First-principles data

| Crystal | System | Theory | Mean molybdenum-sulfur bond length to the surface before the kick [angstrom] | Mean chlorine-molybdenum bond length to the surface before the kick [angstrom] | Length of the group's internal Mo-Cl bond before the kick [angstrom] | Group Bader charge q_Bader before recoil [e] | pre-kick Bader charge of the kicked Mo [e] | Mean Bader charge ⟨q_Mo⟩ of its bonding partners before the recoil [e] |
|---|---|---|---|---|---|---|---|---|
| monolayer MoS2 with Cl substituting for S at 1.4 per nm² | recoil ejection of MoCl from the surface, kick along the outward normal to the entire MoCl group with the ligands it shares with neighbours, 5 Mo–S and 2 Cl–Mo surface bonds, Mo 1.77 Å beneath the top atom, cell area 1.40 nm², 0 K | r2SCAN meta-GGA | 2.40 | 2.60 | 2.51 | 0.61 | 1.11 | 1.10 |